When sodium manganese vanadium fluoride (NaMnVF$_{6}$) (P4$_{2}$nm) is calculated with PBEsol, the density of states within about 0.4 eV of the Fermi level is 0.458 states/eV per atom, the spin polarisation near the Fermi level is 100 % and the largest spin moment on one atom is 4.416 μB.